First-principles data

Within MACE-MPA-0 (machine-learned potential), Al8P2N3Sb3 (space group No. 156) is found to have a volume of 19 Å³/atom.
Mg3RuC4 (space group Immm) was studied in MACE-MPA-0 (machine-learned potential), where its energy of formation equals 0.2 eV/atom.
Within GGA-PBEsol, Ta3C2Si (space group P63/mmc) (-1.5% biaxial strain in the (0001) plane) is found to have a calculated band gap of 0.0 eV.
HfZrPt6B (space group No. 99) was studied in GGA-PBEsol, where its density of states within about 0.2 eV of the Fermi level equals 0.303 states/eV per atom.